rhombohedral Zn$_3$Sr$_3$Si$_2$Ge [R32] was studied in PET-OMat-S (machine-learned potential), where its bulk modulus equals 47 GPa. the (1 0 0) monoclinic Zn$_3$Ag$_2$Au$_6$ surface [C2/m] (film 13.9 angstroms in thickness) was studied in DFT-r2SCAN, where its surface energy equals 1.03 J/m². the (10$\bar{1}$1) rhombohedral Mo$_2$W$_2$Nb$_3$ surface [R$\bar{3}$m] (film 3.8 angstroms in thickness) was studied in DFT-HSE06, where its density of states within about 0.2 eV of the Fermi level equals 0.845 states/eV per atom. Within DFT-r2SCAN, tetragonal Al$_5$NiFe$_4$ [P4/mmm] (remark: doubtful: it relaxed to a cell whose proportions differ from the given one's by over 8%) is found to have a volume of 12.3 Å³ per atom. A two-dimensional crystal of monoclinic ZrHfSSe$_3$ [Cm] (3L) was studied in HSE06+D3, where its computed band gap equals 1.24 eV. Na substituting for Al in NiAs-type AlAs [P63/mmc] (2.78% Na) was studied in DFT-HSE06, where its density of states within about 0.4 eV of the Fermi level equals 0.219 states/eV per atom. The (010) surface of Pt5Cu7 [C2/m] (8.1 Å film) was studied in DFT-PBEsol, where its surface energy equals 1.94 J/m². Within DFT-r2SCAN, a neutral vacant La site (VLa) in monoclinic lanthanum scandate (LaScO$_3$) [P2$_1$/m] (30-atom host supercell, chemical potentials taken from the elemental phases) is found to have a defect formation energy of 14.39 eV. Within BEEF-vdW, monoclinic Ni$_3$CuCa$_8$ [Pm] is found to have a density of states within about 0.4 eV of the Fermi level of 0.802 states/eV per atom. Au substituting for Se (AuSe) (site 2 of 2) in orthorhombic selenium(IV) oxide (SeO$_2$) [Pmc2$_1$] (on 1 of 8 sublattice sites) was studied in rVV10, where its net spin moment of the cell equals 1 μB and its largest spin moment on one atom equals 0.343 μB. Within DFT-HSE06, the neutral Ca self-interstitial ($\mathrm{Ca_{i}}$) in tetragonal RuCaO$_4$ [I4$_1$] (24-site supercell) is found to have a computed widest gap near the Fermi level of 0.861 eV, a computed gap between filled and empty levels of 0.000 eV, a net spin moment of the cell of 2 μB and a largest spin moment on one atom of 0.929 μB. Within DFT-HSE06, a neutral Te-on-Se antisite in Zn4SeTe3 [P-43m] (32-atom cell) is found to have a computed widest gap near the Fermi level of 2.122 eV and a computed gap between filled and empty levels of 2.122 eV. Within BLYP, the (1 1 0) cubic BiNiLa surface [F$\bar{4}$3m] (film 7.0 angstroms in thickness) is found to have a work function of 3.25 eV. Ga substituting for B ($\mathrm{Ga_{B}}$) in tetragonal W$_2$VB$_2$ [P4/mbm] (on 1 of 12 sublattice sites) was studied in DFT-r2SCAN, where its lattice constant a equals 5.934 Å, its lattice constant c equals 3.164 Å, its mean distance from the doped site to its nearest neighbour equals 2.102 Å and its change in volume per atom equals 3.043 %. the (0 1 0) orthorhombic Sn$_2$AgAu$_3$ surface [Cmcm] (film 7.6 angstroms in thickness) was studied in r2SCAN+SOC, where its work function equals 4.16 eV. Within DFT (LDA), a neutral Te-on-Cd antisite in CdHg3Se3Te [R3m] (32-atom cell, from the pure elements) (remark: doubtful: it includes the strain energy of another functional's geometry) is found to have a defect formation energy of 2.17 eV.